Calculated properties

compound & system & theory & remark & initial-state O 1s binding-energy shift (relative to its element's mean in the defect-free film) [eV] & initial-state O 1s binding-energy shift (relative to the same atom without the defect) [eV] \\
\hline
amorphous mixed oxide of indium, gallium and zinc in the atomic proportions 4:1:1 & O atom (bonded to 2 In, 1 Ga and 1 Zn; 2.79 Å from the defect) at an O vacancy (charge 0; the missing O was bonded to 3 In and 1 Ga; nearest metals Ga at 1.5 Å, In at 1.8 Å, In at 2.3 Å, In at 2.8 Å and In at 3.8 Å) & r2SCAN & not checked against measurements; a learned potential made the glass; with the core hole its sign may differ & 0.18 & 0.01 \\
amorphous mixed oxide of indium, gallium and zinc in the atomic proportions 2:2:1 & O atom (bonded to 2 In, 1 Ga and 1 Zn; to 1 In, 1 Ga and 1 Zn without the defect; 3.89 Å from the defect) at interstitial H (charge -1; as a hydroxyl; nearest metals Ga at 2.5 Å, In at 2.7 Å, Ga at 3.2 Å, In at 3.2 Å and Ga at 3.5 Å) & r2SCAN & not checked against measurements; a learned potential made the glass; it may ionize in a larger cell; metals trap two of the electrons, and in HSE06 such forms are almost never as stable as charge +1; includes a lasting rearrangement of the glass; without the cell's charged background, about 0.2 eV higher per unit of positive charge; with the core hole its sign may differ & 0.48 & 0.09 \\